Ta₂Te₃, S atom occupying a Te lattice site (site 1 of 3) in a sheet, 1 in 18 / r²SCAN+SOC / mean density of states in a window of roughly ±0.4 eV centred on EF: 0.334 states/eV per atom
Heusler HfNi₂Al (Fm3̄m, No. 225), Ti atom occupying a Hf lattice site, 1 in 8 / SevenNet-0 (machine-learned potential) / energy of substitution: -0.10 eV
pyrite PdN2 (Pa-3), (001) surface, 12.1 Å film / GGA-PBEsol (remark: doubtful: the cells may differ in a second way, such as a distortion that only some of them made, so their differences needn't come from the stated change) / surface energy σ: -1.20 J m-2
MgCuSb (Cmc2₁, No. 36) / vdW-DF3-opt1 / mean density of states in a window of roughly ±0.4 eV centred on EF: 0.168 states/eV per atom
scheelite-type zirconium germanate, Bi atom occupying a Zr lattice site, 25% Bi / r²SCAN (remark: doubtful: the cells may be in different spin or electronic states, so their differences needn't come from the stated change) / total spin magnetic moment of the cell: 0.954 μ_B
MgLaNi₂As₂ (C2/m, No. 12) / HSE06 / mean density of states in a window of roughly ±0.4 eV centred on EF: 0.335 states/eV per atom
chalcopyrite BeSiAs₂ / r²SCAN0 / cell volume per atom: 18.6 Å3/atom
Hf₂PdNi₃Al₂ (P4̄m2, No. 115), Fe atom occupying a Ni lattice site (site 2 of 3), 1 in 12 / BLYP (remark: doubtful: it includes the strain energy of another functional's geometry) / energy of substitution: 0.43 eV